{"formula": "α-cristobalite SiO2(101) with 4.9 single silanols per nm²", "case": "band of the bend of CH bonded to two C and Ir (the 2nd highest in wavenumber of 8 such; 2 modes per cell) at the reacting site after the step O-H* + Ir(EtCp)(cod) → O-Ir(cod)* + EtCpH (cod = 1,5-cyclooctadiene), 1.6 nm² cell", "xc": "rev-vdW-DF2", "remark": "not checked against measurements; the product may have lower forms", "infrared intensity (per cell, field normal to the surface) [km/mol]": 0.0}